First-principles data

At the PBE0-D3(BJ)//ωB97X-D3(BJ) level, the reaction Bi(OH)₂(g) + e⁻ → Bi(OH)⁺(g) + OH(g) + 2e⁻ (remark: not checked against measurements) shows an E_th (thermochemical, 0 K) of 10.50 eV.